Calculated properties

| crystal | space group | case | functional | remark | substitutional energy [eV] |
|---|---|---|---|---|---|
| anticotunnite sodium monosulfide | - | Na-site Cd (3-fold site), 1/16 substitution | MACE-MPA-0+D3(BJ) (machine-learned potential) | - | 1.82 |
| Mg2ZnO3 | C2/c | Cu substituting for Zn, 1 in 6 | GGA-PBE | - | 2.03 |
| Hf$_2$CN | R$\bar{3}$m | Hf-site Zr (next to 3 C and 3 N), biaxial ε$_∥$ = -0.5% in (0001) ({111} in cubic indices), 1/16 substitution | GGA-PBEsol | - | 0.15 |
| Ti$_4$AlGeC$_2$ | P$\bar{6}$m2 | Ge-site In, 1/4 substitution | DFT-LDA | - | 0.84 |
| La$_2$Sb | I4/mmm | Sb-site As, 1/10 substitution | DFT-LDA | - | -0.22 |
| CrSiTe3 | R-3 | Sb substituting for Si, 1 in 6 | DFT-LDA | doubtful: it includes the strain energy of another functional's geometry | 0.52 |
| Li$_2$Zn$_2$PAs | R3m | P-site C, biaxial ε$_∥$ = +1.2% in (0001) ({111} in cubic indices), 1/4 substitution | r2SCAN meta-GGA | doubtful: it includes the strain energy of another functional's geometry | 4.05 |
| R-phase bismuth iron oxide | - | Fe-site Sn, 1/6 substitution | revPBE | doubtful: it includes the strain energy of another functional's geometry | 0.66 |
| SnSi$_5$C$_6$ | P3m1 | Si-site B (site 1 of 5), 1/15 substitution | r2SCAN meta-GGA | doubtful: it includes the strain energy of another functional's geometry | 2.19 |
| AlGa$_2$As$_3$ | Imm2 | Ga-site Zn, 1/10 substitution | PET-OMat-S (machine-learned potential) | - | 0.44 |
| Hf$_2$Au | I4/mmm | Hf-site vanadium, (001)-oriented, in-plane biaxial strain of -0.75%, 1 of 18 sites doped | GGA-PBE | doubtful: it includes the strain energy of another functional's geometry | 1.24 |
| zinc blende gallium monoarsenide | F$\bar{4}$3m | As-site Te, 1/16 substitution | PET-OMat-S+D3(BJ) (machine-learned potential) | - | 0.37 |
| CdZnSn$_2$O$_6$ | R3 | Sn-site Ta (site 1 of 2), 1/8 substitution | PET-MAD-S 1.6 (machine-learned potential) | - | -4.25 |
| Mn$_6$Ni$_{16}$P$_7$ | Fm$\bar{3}$m | P-site C (site 1 of 2), 1/7 substitution | GGA-PBEsol | - | 2.77 |
| ScInAl$_2$N$_4$ | I$\bar{4}$ | In-site Si, (001)-oriented, in-plane biaxial strain of -1%, 1 of 4 sites doped | GGA-PBE | doubtful: it includes the strain energy of another functional's geometry | -0.58 |
| stannite-type CuZn$_2$GaSe$_4$ | - | Cu-site Hg, 1/4 substitution | GGA-PBE | doubtful: it includes the strain energy of another functional's geometry | 1.26 |
| CdMg$_3$O$_4$ | P$\bar{4}$m2 | Mg-site Al (site 2 of 2), 1/12 substitution | DFT-LDA | doubtful: it includes the strain energy of another functional's geometry | -1.13 |
| SrPd$_2$Ge$_2$ | I4/mmm | Sr-site Y, 1/5 substitution | GGA-PBE | - | -0.26 |
| Pt2PbO4 | P-1 | Cu substituting for Pt (site 3 of 4), 1 in 8 | GGA-PBE | doubtful: it includes the strain energy of another functional's geometry | 0.29 |
| HfZr$_3$C$_4$ | Pm$\bar{3}$m | Hf-site Nb, 1/4 substitution | PET-OMAD-S (machine-learned potential) | - | 0.38 |
| TiCu$_6$Ga | P4/mmm | Ga-site Hg, 1/4 substitution | rev-vdW-DF2 | doubtful: it includes the strain energy of another functional's geometry | 0.86 |
| rock-salt HfC | Fm-3m | Zr substituting for Hf, 1 in 16 | optB88-vdW | doubtful: it includes the strain energy of another functional's geometry | 0.16 |
| PbSnSe$_2$Te | R3m | Te-site Sb, 1/7 substitution | PET-OMAD-S (machine-learned potential) | doubtful: it includes the strain energy of another functional's geometry | 0.82 |
| SiC (carborundum) | Pmma | Si-site Al (next to 4 C), 1/16 substitution | r2SCAN meta-GGA | doubtful: it includes the strain energy of another functional's geometry | -0.57 |
| TaSnS2Se2 | Pm | As substituting for S (next to 2 Sn and 1 Ta), 1 in 8 | MACE-MPA-0 (machine-learned potential) | doubtful: it includes the strain energy of another functional's geometry | 1.34 |
| double perovskite Ba$_2$ScNbO$_6$ | Fm$\bar{3}$m | Sc-site Ti, 1/4 substitution | r2SCAN meta-GGA | - | 1.70 |
| SiGe | Imm2 | As substituting for Ge, under -1% of biaxial strain in the (001) plane ({100} on the underlying tetragonal axes), 1 in 16 | PET-OMat-S (machine-learned potential) | - | 0.19 |
| ScTiN$_2$ | P4/mmm | Sc-site Pb, 1/8 substitution | SevenNet-l3i5 (machine-learned potential) | - | 8.01 |
| HfZrGe$_2$O$_8$ | I$\bar{4}$m2 | Ge-site Sb (site 1 of 2), 1/6 substitution | LAK | doubtful: it includes the strain energy of another functional's geometry | 3.41 |
| Nb$_4$Se$_7$Te | P3m1 | Nb-site Ta (site 4 of 4), 1/12 substitution | GGA-PBE | doubtful: it includes the strain energy of another functional's geometry | 0.08 |
| Ta$_5$Si$_3$ (pentatantalum trisilicide) | Fmmm | Si-site Sb (10-fold site), 1/12 substitution | r2SCAN+SOC | doubtful: it includes the strain energy of another functional's geometry | 1.82 |
| Ga$_4$Se$_3$S | P3m1 | Ga-site Ge (site 1 of 4), 1/16 substitution | PBE+D3(BJ) | - | 1.54 |